First-principles data

Q: What does DFT (PBEsol) give for the polar Pca2₁ phase of ZrO$_2$ with 6.25 cat.% Ce (+1% biaxially strained (111) film, disorder represented by a single Zr$_{30}$Ce$_2$O$_{64}$ SQS, concerted polarization flip along the tetragonal pathway) (remark: not checked against measurements)?
A: The energy barrier for polarization reversal is 27.4 meV per formula unit, the ΔE between final and initial polarization states, E$_{final}$ − E$_{initial}$, with dopants kept on their original sites is 0.0 meV per formula unit and the P$_s$ along c (ΔP/2) is 49.0 μC/cm2.

Q: What does r2SCAN+rVV10 give for wurtzite AlN with B on 8.33% of the cation sites and La on 8.33% of the cation sites (stress-free, one quasi-random Al40B4La4N48 cell, lowest unconstrained path found for polarization reversal in 48 formula units) (remark: not checked against measurements)?
A: The energy barrier for polarization reversal is 56.2 meV per formula unit.